Simulation summary

Within PBEsol on rescaled r2SCAN geometries, one He atom captured by the Si monovacancy in palladium silicide (P-62m, hexagonal) (the lowest of the inequivalent Si sites, He next to 9 Pd) (remark: not checked against measurements) is found to have a ZPE-uncorrected E_bind(He_i–vacancy) with attraction taken as positive of 1.30 eV and an E_b(He–vacancy) for interstitial He (positive = bound, incl. r²SCAN ZPE) of 1.31 eV.

Within PBEsol on rescaled RPBE geometries, He at a vacancy trap site in cobalt (P63/mmc, hexagonal) (ferromagnetic, He next to 12 Co) (remark: not checked against measurements) is found to have a ZPE-uncorrected E_bind(He_i–vacancy) with attraction taken as positive of 2.51 eV and a vacancy trapping energy of interstitial helium (ZPE from RPBE, positive if trapping is favorable) of 2.52 eV.

Within r2SCAN+rVV10 on rescaled r2SCAN geometries, He trapped at a vacancy of N in HfN (Fm-3m) (He next to 3 Hf and 3 N) (remark: not checked against measurements) is found to have a ZPE-uncorrected E_bind(He_i–vacancy) with attraction taken as positive of 0.74 eV and an E_b(He–vacancy) for interstitial He (positive = bound, incl. r²SCAN ZPE) of 0.78 eV.

Within r2SCAN meta-GGA, one He atom captured by the N monovacancy in molybdenum mononitride (Pnma, orthorhombic) (He next to 4 Mo and 3 N) (remark: not checked against measurements) is found to have a ZPE-uncorrected E_bind(He_i–vacancy) with attraction taken as positive of 0.68 eV and an interstitial He–vacancy binding energy including zero-point energy (positive = attractive) of 0.73 eV.